First-principles data

Mo1 Re1 S4 in No. 8, ultrathin sheet, 2 layers | LDA | cleavage energy: 0.38 J m⁻²
GeSiO4 in C2, (100) surface, 4.2 Å film | GGA-PBE | CBM depth below vacuum: 4.04 eV
GaAl2N3 in Imm2 | GGA-PBEsol | mean atomic volume: 10.8 Å3/atom
rutile-type ZrO2 in P42/mnm, neutral O interstitial, 24-atom cell, Zr-rich | LDA (remark: doubtful: it includes the strain energy of another functional's geometry) | defect formation energy: 6.13 eV
(010)-oriented Ti1 W3 surface in No. 65, 4.5 Å film | GGA-PBEsol | mean nearest-neighbour (NN) spacing: 2.572 angstrom | vertical distance between the film's topmost and bottommost nuclei: 2.275 angstrom | shortest interatomic contact: 2.526 angstrom
CaCd2P2 in P-3m1, (11-20) surface, 4.3 Å film | PBE0@PBE | ionization potential (IP): 5.39 eV
Cl1 Cu3 S3 Te1 in No. 160, Br-on-Cl substitution (Br_Cl), 1 in 4 | r²SCAN | lattice parameter along the a axis: 7.354 angstrom | c: 10.32 angstrom | average of the 3 shortest interatomic distances from the doping site: 2.566 angstrom | ΔV_atom/V_atom: 0.757 %
Cu4Al3 in C2/m, (100) surface, 8.4 Å film | GGA-PBEsol | mean nearest-neighbour (NN) spacing: 2.495 angstrom | vertical distance between the film's topmost and bottommost nuclei: 7.318 angstrom | shortest interatomic contact: 2.475 angstrom
(010)-oriented Ge1 N4 Si2 surface in No. 11, 7.4 Å film | PET-MAD-S 1.6+D3(BJ) (machine-learned potential) | surface energy: 2.96 J m⁻²
(11-20)-oriented Hg2 Se1 Te1 surface in No. 160, 4.5 Å film | GGA-PBE | CBM depth below vacuum: 3.88 eV
Cd1 Mg3 Te6 Zn2 in No. 8 | PET-OMat-S (machine-learned potential) | modulus of rigidity (Hill average): 14.73 GPa | Young's modulus (Voigt–Reuss–Hill average): 38.91 GPa | frequency of the highest optical mode at Γ in the computed cell: 252.1 cm-1 | formation energy referenced to the R3m phases of MgCdTe2 and MgZnTe2: -2.055 meV per atom | Poisson's ratio (Hill): 0.320 | longitudinal sound velocity vl (polycrystalline): 3.511 km/s
α′-Ag3In in Pm-3m, (111) surface, 9.8 Å film | PBE+D3(BJ) (remark: doubtful: it includes the strain energy of another functional's geometry) | surface energy: 1.10 J m⁻²
NiAs-type ScTe in P63/mmc, S substituting for Te, under +1% of biaxial strain in the (0001) plane, 25% S | GGA-PBEsol | D(E) averaged from about 0.4 eV below to about 0.4 eV above EF: 0.721 states/eV per atom
rock-salt zinc oxide | PBE+D4 | calculated largest gap near EF: 0.809 eV | calculated energy gap between occupied and unoccupied states: 0.809 eV; vs experiment: ZnO (hexagonal): band gap = 3.44 eV (direct, at low temperature)
(001)-oriented tetragonal strontium molybdate surface, 6.1 Å film | r²SCAN | CBM depth below vacuum: 3.03 eV
NaNO2 in Imm2, (110) surface, 12.1 Å film | GGA-PBE | ionization potential (IP): 5.74 eV